First-principles data

| Crystal | Symmetry | Functional | Result |
|---|---|---|---|
| WRbO<sub>2</sub>F<sub>2</sub> | P4/mmm | r²SCAN+rVV10, from the optical spectrum | free-carrier plasma frequency ω<sub>p</sub> 3.53 eV |
| UO<sub>6</sub>S | P4<sub>1</sub>22 | r2SCAN meta-GGA | high-frequency dielectric constant 2.53; minimum optical vibrational frequency -38 cm⁻¹; max. Gamma-point phonon frequency (incl. LO/TO splitting) 1223 cm⁻¹ |
| Cr<sub>2</sub>SeS<sub>2</sub> | C2/c | r2SCAN meta-GGA | site magnetic moment (max.) 2.82 Bohr magnetons; spontaneous magnetization 0.78 T; min(E<sub>non</sub>-FM) − E<sub>FM</sub> 21 meV per magnetic atom |
| Li3CaCu2 | P6/mmm | r2SCAN meta-GGA | cell volume per atom 17.9 Å3/atom |